[r2SCAN+rVV10//rev-vdW-DF2] the reaction SiH4* → SiH3* + H* on Si-terminated tetragonal MoSi2(112) precovered with 3.6 (Cp) per nm², 1.65 nm² cell (remark: the same calculation in rev-vdW-DF2 missed its lab check on clean surfaces' barriers; the layer rearranges into a higher form than its reference, and a lower one may exist; the barrier may be too high, as the path starts above the reactants' lowest state; the search may have missed a lower arrangement of the layer): E_a of the reverse step, with the products adsorbed apart as the reference = 1.52 eV
[ωB97M-V//ωB97X-D3(BJ)] the gas-phase insertion Si(CH3)3(N(CH3)2) + SiHCl → CH3N(CH3)Si(CH3)2SiHClCH3: κ_Eckart (highest TS, 100 °C) = 1.1, κ_Eckart (highest TS, 200 °C) = 1, κ_Eckart (highest TS, 300 °C) = 1, κ_Eckart (highest TS, 400 °C) = 1
[BEEF-vdW on rev-vdW-DF2 geometries] bare Ir(111) surface, ordered monolayer of the phosphonic acid C18H39O3P (R-PO(OH)2 → RPO3* + H2, R = octadecyl) (remark: this kind of calculation missed its lab check): grafting density σ with minimum energy per molecule (σ = 3.93, 4.49 or 5.24) = 3.93 molecules/nm²
[optB88-vdW//rev-vdW-DF2] the reaction SiH3CH3* → SiH2CH3* + H* on Si-terminated C54-TiSi2(111) precovered with 8.8 Br per nm², 1.36 nm² cell (remark: the same calculation in rev-vdW-DF2 missed its lab check on clean surfaces' barriers; the layer has a lower arrangement that the search missed; the surface itself rearranges; the search may have missed a lower arrangement of the layer; may include a further rebuilding of the surface; the layer is metastable; it binds differently on the clean surface; the clean surface's value is doubtful): E_TS(covered) − E_TS(clean), both relative to the gas phase = 1.04 eV